Crystal	Symmetry	System	experiment	Method	Result
ordered MoS0.5Se1.5	P3m1	neutral selenium vacancy (site 1 of 3), 24-atom cell	-	PBEsol	theoretical electronic gap between occupied and empty levels 0.000 eV
ordered Sn0.5Ge0.5S0.25Se0.75	Pm	neutral selenium vacancy (site 3 of 6), 32-atom cell	-	HSE06	theoretical largest energy gap near the Fermi level 0.465 eV; theoretical electronic gap between occupied and empty levels 0.465 eV
GeSi5	I-4m2	(100) surface, 5.8 Å film, hydrogen-capped	-	HSE06@PBE	electron affinity χ 3.0 eV
wurtzite ZnSe	P63mc	-	band gap = 2.8 eV (wurtzite)	PBE	theoretical band gap E_g 1.2 eV